[HSE06-D3(BJ)//r2SCAN+rVV10] a-WO3 with 4.1 OH/nm² (W native oxide model), reaction O-H* + HfCl4 → O-HfCl3* + HCl at a full inhibitor layer of bis(dimethylamino)dimethylsilane (bound by SiMe2(NMe2)2 + 2 H* → SiC4H13N* + C2H7N; 2.0 per nm²), less one molecule per cell,, 1.46 nm² cell (remark: not checked against measurements; one patch of a glass that a learned potential made): reaction energy (from the separated reactants to the adsorbed products) = -2.34 eV, reaction energy (from the separated reactants to the separated products) = -1.87 eV
[rev-vdW-DF2//r2SCAN+rVV10] bare molybdenum(110), reaction C4H9S* + H2O → BuSH + OH* at a full inhibitor layer of butanethiol (bound by BuSH → C4H9S* + ½ H2; 5.9 per nm²), 1.54 nm² cell (remark: r2SCAN+rVV10 missed its lab check on layers' densities and losses): reaction energy (from the separated reactants to the adsorbed products) = 0.34 eV, reaction energy (from the separated reactants to the separated products) = 1.54 eV, desorption energy of the gaseous product = 1.19 eV
[r2SCAN+rVV10//rev-vdW-DF2] CF3CO* dissociation into CF3* and CO* on I-precovered Rh(111) (4.0 I/nm²), 1.01 nm² cell (remark: not checked against measurements; the slab's lower magnetic state isn't used): reaction energy (each species adsorbed separately) = -0.95 eV
[r2SCAN+rVV10//rev-vdW-DF2] CH3CH2C* → CH3CHC* + H* on the Si-terminated NiSi2(111) surface (remark: not checked against measurements): reaction energy (each species adsorbed separately) = -0.19 eV
[PBE0-D3(BJ) on r2SCAN+rVV10 geometries] porous OSG low-k dielectric (SiCOH) with Si:CH3 = 3:2 (represented by Si27C18O45H54), reaction Si-O + H2 → Si-H + H-O of one molecule with one Si-O bond, at one 1.61 Å bond picked as typical, with the attacked Si bonded to 4 O, and the leaving O to 2 Si at an angle of 143° to the bond (remark: the same calculation in r2SCAN+rVV10 missed its lab check on reaction energies; the glass is a bond-switching model): reaction energy (from the free gas and the empty glass, negative if favourable) = 1.13 eV
[r2SCAN+rVV10//rev-vdW-DF2] dissociation of adsorbed W((CH3)3CN) into W* and (CH3)3CN* on W(110) (remark: this method puts whole depositions too far uphill; a bond is so stretched that an adsorbate may be little more than its pieces; a ligand is bound by another atom than usual): reaction energy (each species adsorbed separately) = -0.18 eV
[HSE06-D3(BJ)//r2SCAN+rVV10] amorphous Ta2O5 with 4.7 OH/nm², reaction O-H* + Ru(EtCp)2 → O-Ru(EtCp)* + EtCpH (Ru(EtCp)2 = bis(ethylcyclopentadienyl)ruthenium) at a full inhibitor layer of aniline (bound by aniline + OH* → C6H6N* + H2O; 3.9 per nm²), less one molecule per cell,, 1.27 nm² cell (remark: not checked against measurements; one patch of a glass that a learned potential made; the slab has a lower form): reaction energy (from the separated reactants to the adsorbed products) = 0.56 eV, reaction energy (from the separated reactants to the separated products) = 2.24 eV
[RPBE//r2SCAN+rVV10] otherwise bare Ge(001)-2×1 with one As atom paired with the first atom in its dimer, reaction Cl* + H* → HCl(g) (recombinative desorption) at neighbouring atoms of two dimers in one row (Ge-Cl and Ge-H), 2.56 nm² cell (remark: not checked against measurements): reaction energy (to the separated products) = 1.39 eV
[RPBE//rev-vdW-DF2] *Mo(CO)4 → *Mo(CO)3 + *CO on the Si-terminated (110) facet of Mo3Si (remark: this method puts whole depositions too far uphill): reaction energy (each species adsorbed separately) = -0.69 eV
[rev-vdW-DF2//r2SCAN+rVV10] bare Cu(111), reaction AlMe2(OiPr) → C5H12AlO* + H* (by C-H scission; AlMe2(OiPr) = isopropoxodimethylaluminium), 0.88 nm² cell (remark: not checked against measurements): reaction energy (from the separated reactants to the adsorbed products) = -0.57 eV
[RPBE//r2SCAN+rVV10] bare β-Si3N4(0001), reaction HfCl4 → HfCl3* + Cl* (dissociative adsorption), 1.50 nm² cell (remark: not checked against measurements; other bonds change too): reaction energy (from the separated reactants to the product) = -3.46 eV
[r2SCAN+rVV10] amorphous Si2N2O (1.7 NH2/nm², 3.4 OH/nm², 3.4 NH/nm²), reaction O-H* + PH3 → O-PH2* + H2, 1.18 nm² cell (remark: not checked against measurements; its edge-sharing tetrahedra may be unusually reactive; one patch of a glass that a learned potential made; the gaseous product is hardly bound there; the slab has a lower form): reaction energy (from the separated reactants to the adsorbed products) = 0.28 eV
[RPBE//r2SCAN+rVV10] Si(111) surface with all other surface sites capped by H, reaction Cl* + H* → HCl(g) (recombinative desorption) at two neighbouring top atoms (Si-Cl and Ge-H), 1.15 nm² cell (remark: not checked against measurements; a state with two lone dangling bonds may have a lower, spin-polarized form): reaction energy (to the separated products) = 2.45 eV, reaction energy (to the adsorbed products, before desorption) = 2.37 eV, desorption energy of the gaseous product = 0.08 eV
[r2SCAN+rVV10//rev-vdW-DF2] CCHC(C)O* dissociation into CHC* and CCO* on Ru(10-11) (remark: not checked against measurements): reaction energy (each species adsorbed separately) = -0.42 eV
[rev-vdW-DF2 on r2SCAN+rVV10 geometries] OSG (SiCOH) with a Si-CH2-Si to Si-O-Si ratio of 1:3 (Si32C16O48H32 cell), reaction Si-C + HF → Si-F + H-C of one molecule with one Si-C bond, mean over 3 typical bonds (remark: the same calculation in r2SCAN+rVV10 missed its lab check on reaction energies; the glass is a bond-switching model): reaction energy (from the free gas and the empty glass, negative if favourable) = -0.62 eV
[RPBE//rev-vdW-DF2] B2* cracking to 2 atomic B* on a RhAl(110) slab with an Al/Rh mixed termination (remark: not checked against measurements): reaction energy (each species adsorbed separately) = -0.50 eV
[HSE06-D3(BJ)//r2SCAN+rVV10] amorphous HfO2 with 6.7 OH/nm², reaction O-H* + Hf(NMe2)4 → O-Hf(NMe2)3* + HNMe2 (Hf(NMe2)4 = tetrakis(dimethylamido)hafnium) at a full inhibitor layer of methanesulfonic acid (bound by MeSO3H + OH* → CH3SO3* + H2O; 4.2 per nm²), less one molecule per cell,, 1.19 nm² cell (remark: not checked against measurements; one patch of a glass that a learned potential made; the reference layer relaxed to a lower form): reaction energy (from the separated reactants to the adsorbed products) = -0.60 eV
[r2SCAN+rVV10//rev-vdW-DF2] BBB* dissociation to B2* + B* on Si-terminated RhSi(011), a MnP-type structure indexed with b < a < c (remark: not checked against measurements): reaction energy (each species adsorbed separately) = 0.71 eV
[PBE0-D3(BJ) on r2SCAN+rVV10 geometries] As2Se3 glass, reaction As-As + H2O → As-OH + H-As of one molecule with one As-As bond, lowest found in a search over such bonds (remark: the same calculation in r2SCAN+rVV10 missed its lab check on reaction energies; a learned potential made the glass): reaction energy (from the free gas and the empty glass, negative if favourable) = 0.36 eV
[r2SCAN+rVV10//rev-vdW-DF2] CCO* dissociation into CO* and C* on Co(0001) (remark: not checked against measurements): reaction energy (each species adsorbed separately) = 0.40 eV
[optB88-vdW//r2SCAN+rVV10] amorphous SiO2 with 4.1 OH/nm², reaction [C5H9O2]* + HfCp(NMe2)3 → NMe2* + [C5H9O2]Hf(C5H5)(NMe2)2 (HfCp(NMe2)3 = (cyclopentadienyl)tris(dimethylamido)hafnium) at a full inhibitor layer of pivalic acid (bound by tBuCOOH + OH* → C5H9O2* + H2O; 2.8 per nm²), 1.45 nm² cell (remark: not checked against measurements; one patch of a glass that a learned potential made; the slab has a lower form): reaction energy (from the separated reactants to the adsorbed products) = -1.46 eV, reaction energy (from the separated reactants to the separated products) = -0.81 eV
[optB88-vdW//rev-vdW-DF2] reaction Ir(Cp)* + H* → Ir* + CpH* on Ir(111) (remark: this method puts whole depositions too far uphill): reaction energy (each species adsorbed separately) = 0.94 eV
[rev-vdW-DF2//r2SCAN+rVV10] Si(100)-(2×1) with H-Si-Si-H surface dimers (one H per dimer atom), reaction Si-H* + MoO2Cl2 → Si-Cl* + MoHO2Cl at a full inhibitor layer of butylphosphonic acid (bound by BuPO3H2 + H* → PC4H10O3* + H2; 5.1 per nm²), less one molecule per cell,, 1.18 nm² cell (remark: not checked against measurements): reaction energy (from the separated reactants to the adsorbed products) = -0.07 eV, reaction energy (from the separated reactants to the separated products) = 0.98 eV
[rev-vdW-DF2] the reaction C2H5* + O* → CH3CH* + OH* on Pt(111) (remark: not checked against measurements): reaction energy (each species adsorbed separately) = 0.02 eV
[rev-vdW-DF2] cleavage of hydrogen from surface-bound HCO, with CO and H both staying adsorbed, on θ-CuAl2(001) terminated by aluminum (remark: not checked against measurements): reaction energy (each species adsorbed separately) = 1.28 eV
[optB88-vdW//rev-vdW-DF2] decomposition of surface-bound SiClOH to surface-bound OH and SiCl on silicon-terminated tetragonal WSi2(112) (remark: not checked against measurements): reaction energy (each species adsorbed separately) = -0.16 eV
[rev-vdW-DF2] decomposition of chemisorbed or physisorbed SiCl2F to surface-bound SiClF and Cl on Ni/Si-terminated NiSi(111) (remark: not checked against measurements): reaction energy (each species adsorbed separately) = -0.55 eV
[r2SCAN+rVV10//rev-vdW-DF2] reaction of adsorbed HCl with adsorbed O to give adsorbed OH and adsorbed Cl on the Si-terminated (112) surface of tetragonal MoSi2 (remark: not checked against measurements): reaction energy (each species adsorbed separately) = -1.89 eV
[r2SCAN+rVV10//rev-vdW-DF2] reaction TiCl* + H* → Ti* + HCl* on Si-terminated C54-TiSi2(111) (remark: this method puts whole depositions too far uphill): reaction energy (each species adsorbed separately) = 2.22 eV
[optB88-vdW//r2SCAN+rVV10] hydroxylated monoclinic ZrO2(-111), with 4.5 bridging OH per nm², reaction O-H* + HfCp2Me2 → O-Hf(C5H5)2Me* + CH4 (HfCp2Me2 = bis(cyclopentadienyl)dimethylhafnium), 1.33 nm² cell (remark: not checked against measurements): reaction energy (from the separated reactants to the adsorbed products) = -2.76 eV, reaction energy (from the separated reactants to the separated products) = -2.68 eV, desorption energy of the gaseous product = 0.08 eV
[r2SCAN+rVV10//rev-vdW-DF2] the reaction cyclo[C(CH3)(SiCl2)CHCHCHCH]* → cyclo[C(CH3)(SiCl)CHCHCHCH]* + Cl* on Si-terminated PtSi(011) (axes b < a < c) (remark: not checked against measurements; the surface itself rearranges): reaction energy (each species adsorbed separately) = -0.16 eV
[HSE06-D3(BJ)//r2SCAN+rVV10] amorphous TiO2 with 4.1 OH/nm², reaction O-[C3H9Si]* + Ti(NMe2)4 → O-Ti(NMe2)3* + [C3H9Si]NMe2 (Ti(NMe2)4 = tetrakis(dimethylamido)titanium) at a full inhibitor layer of (dimethylamino)trimethylsilane (bound by SiMe3(NMe2) + H* → SiC3H9* + C2H7N; 3.4 per nm²), 1.46 nm² cell (remark: not checked against measurements; one patch of a glass that a learned potential made): reaction energy (from the separated reactants to the adsorbed products) = 0.40 eV